formula; symmetry; system; method; result
tetragonal ZrNbSi2As2; No. 99; -; HSE06; calculated band gap Eg 0.00 eV
cubic lithium scandium nickel germanide LiScNiGe; No. 216; -; rVV10; lowest zone-center optical phonon frequency (negative if imaginary) 169.9 cm^-1
cubic intermetallic TaNiCo4; No. 216; -; r2SCAN; "electronic density of states near the Fermi level (within about 0.4 eV) 1.077 states/eV per atom; spin polarization near the Fermi level -59.43 %; maximum phonon frequency at Γ (simulation cell) 393.5 cm^-1; highest spin magnetic moment among all atomic sites 1.746 Bohr magnetons"
Cu3Au-type PtCu3; -; uniaxial strain ε = +3% along [110]; HSE06; lowest zone-center optical phonon frequency (negative if imaginary) 129.3 cm^-1
trigonal Sn2SiS2Se4; No. 156; external pressure of 2 GPa; MS2; calculated band gap Eg 0.51 eV
brannerite-type MnV2O6; -; -; r2SCAN; lowest zone-center optical phonon frequency (negative if imaginary) 124.2 cm^-1
ScPd2Ag; P4/mmm; -; r2SCAN+D3(BJ)-ATM+SOC; ΔHf -0.71 eV atom⁻¹
tetragonal lithium silver gallium telluride LiAgGa2Te4; No. 121; -; BEEF-vdW; volume per atom 31.6 Å³ per atom